Crystal	System	Functional	Shortest bond length from Ti to F [Å]	Longest bond length from Ti to F [Å]	Bond length from Ti to oxo [Å]	Shortest bond length from Ti to hydroxide [Å]	Longest bond length from Ti to hydroxide [Å]
aqueous [TiOF2(OH)2]²⁻	distorted square pyramidal, singlet	B3LYP-D4/C-PCM with no outer waters	1.924	1.935	1.689	1.967	1.974